Calculated properties

[PBE0@PBE] Bi4S3Se3 (Pm), sheet, 1 layer: electron affinity χ = 3.85 eV
[GGA-PBEsol] hexagonal NaSnN (P6_3mc, #186), (11-20) face, film thickness 8.3 Å: electron affinity χ = 2.85 eV